Calculated properties

AlBO3 (space group Pbcn)
functional: derived from r2SCAN and from diffusion Monte Carlo on cohesion (with LDA's fixed nodes)
cohesive energy density (CED) from diffusion quantum Monte Carlo: 0.815 eV/Å³

orthorhombic Be₂₃Si₅N₂₂ (space group #25)
functional: derived from r2SCAN and from diffusion Monte Carlo on cohesion (with LDA's fixed nodes)
cohesive energy density (CED) from diffusion quantum Monte Carlo: 0.742 eV/Å³

orthorhombic B₂O₃ (space group #36)
functional: derived from r2SCAN and from diffusion Monte Carlo on cohesion (with LDA's fixed nodes)
cohesive energy density (CED) from diffusion quantum Monte Carlo: 0.897 eV/Å³